| Formula | Space group | Case | Method | Greatest distance moved by any host atom [Å] |
|---|---|---|---|---|
| Ag₁₂CuIn₃ | P4/mmm, #123 | Inᵢ×, 32 atoms/cell | r2SCAN meta-GGA | 1.275 |
| Al₂C₂Ta₃Zr | P3m1, #156 | Alᵢ×, 32 atoms/cell | r2SCAN meta-GGA | 0.890 |